Simulation summary

We ran OFR2 on a potassium substitutional on barium (K_Ba) (12-fold site) in Ba8Sr6Ir [#148] (1 out of 16) and found that its electronic density of states near the Fermi level (within about 0.4 eV) is 1.308 states/eV per atom.

When a (100) slab of WCoNi2 [#139] (7.0 Å thick) is calculated with DFT (PBEsol), the work function φ is 4.95 eV.

We ran PET-OMat-S (machine-learned potential) on a (100) slab of La3Co2Si2N3 [#139] (3.8 Å thick) and found that its surface energy σ is 1.19 J/m².

We ran HISS on the (11-20) surface of Sr6Pt2Au [P-31m] (14.8 Å film) (remark: doubtful) and found that its electronic density of states near the Fermi level (within about 0.2 eV) is 0.432 states/eV per atom.

We ran r2SCAN meta-GGA on a neutral missing niobium atom (V_Nb) (site 1 of 3) in TaNb3C2 [#31] (24-atom supercell, referenced to the pure elements) and found that its energy of formation is 4.96 eV.

We ran PBEsol+D4 on a (001) film of Ca2CdO3 (about 10 Å thick ({110} on the underlying cubic axes), with Sr for the outermost Ca) and found that its computed smallest valence-to-conduction band gap at the same k-point is 1.304 eV.

We ran MS-PBEl on a neutral O interstitial in TaRh7 [Fm-3m] (32-atom cell) and found that its electronic density of states near the Fermi level (within about 0.4 eV) is 0.916 states/eV per atom.

When a cadmium substitutional on vanadium (Cd_V) in coulsonite (FeV2O4) (1 out of 8) is calculated with r2SCAN meta-GGA, the energy of substitution is 3.15 eV.

When a neutral W vacancy (next to 8 Ti and 6 W) in TiW [Pmmn] (32-atom cell) is calculated with optB88-vdW, the electronic density of states near the Fermi level (within about 0.4 eV) is 1.368 states/eV per atom.

We ran DFT (PBEsol) on a (001) slab of Cu2HfS2Se [#12] (6.6 Å thick) and found that its computed E_gap is 0.47 eV.

We ran HSE06 hybrid DFT on a magnesium substitutional on indium (Mg_In) in Ti2In [#63] (1 out of 12) and found that its electronic density of states near the Fermi level (within about 0.4 eV) is 0.618 states/eV per atom.

When a neutral Ga vacancy (site 3 of 6) in Ga8N7P [Cm] (32-atom cell) is calculated with MS1 (remark: doubtful), the cell spin magnetic moment is 0.120 μ_B and the maximum site-projected spin moment is 0.019 μ_B.